## intermediate in the aqueous oxidation of the Ge-Si bond of GeH(SiH3)(OH)-SiH3 (a cluster model of SiGe) by H2O2 with NH3, 3 further explicit waters, etchant at 1 mol/L, its parts already together, multistep oxidation; at this point: with the bond whole
B3LYP-D4/C-PCM results
Ge-Si bond distance (bond to the leaving group): 2.407 Å

## first Ge-Si hydrolysis transition state (SiGe cluster model GeF3-SiH3, aqueous), 3 further explicit waters, in pure water, associative path; at this point: Ge-O forms and 2 H transfers
B3LYP-D4/C-PCM results
Ge-Si bond distance (bond to the leaving group): 2.403 Å
imaginary-mode frequency νi (magnitude): 108 cm^-1
germanium–oxygen separation along the forming bond: 2.553 Å
∠(incoming group···central atom–leaving group): 177 deg